First-principles data

Within PBE, KLiNb$_2$O$_6$ [R3m] (-1.6% (0001) biaxial strain) is found to have a volume of 16.6 Å³/atom.

Within PBE+D3(BJ), 3R-MoSSe is found to have a formation energy of -0.84 eV/atom.

Cd$_2$HgMgSe$_4$ [Pmm2] was studied in PBE (remark: without LO-TO splitting), where its highest zone-center phonon equals 270 cm-1.

Within PBEsol, C$_5$Ge [P3m1] (+1.2% (0001) biaxial strain) (remark: without LO-TO splitting) is found to have a highest zone-center phonon of 1232 cm-1.